According to r²SCAN, the (211) face of ZrSr₆O₈ in Fm3̄m has a r2SCAN E_ads(CH₄, molecular) of -0.26 eV.
At the r²SCAN level, Ag₅Ca₂ in Ibam shows a mass per unit volume of 6.77 g/cm^3, a signed distance to the hull of all other phases (positive above) of 44 meV per atom, a cohesive energy of 2.86 eV/atom and a density of states at the Fermi energy of 0.38 per eV per atom.
According to r²SCAN, the (041) face of Ta₂Hf₂Y₃LaN₁₀ in P1 (remark: may be polar) has a surface energy of 1.78 J/m^2.
According to r²SCAN, Ba₇Sr₆HgO₂₈ in P1 has a r2SCAN high-frequency relative permittivity of 3.46.
At the r²SCAN level, InCd₃MgLiO₆ in Fdd2 shows an atomic volume of 11.8 Å^3/atom.
According to r²SCAN, CuRhMg₂Sb₂ in P4̄m2 has a mass per unit volume of 6.42 g/cm^3, a signed distance to the hull of all other phases (positive above) of 1 meV per atom, a cohesive energy of 3.44 eV/atom and a density of states at the Fermi energy of 0.36 per eV per atom.
According to PBEsol, BiAsO₄ in P2₁/m has a total magnetic moment per atom of 0.00 Bohr magnetons per atom.
According to HSE06+D3, Zn₉O₉HF in P1 has an atomic volume of 11.4 Å^3/atom.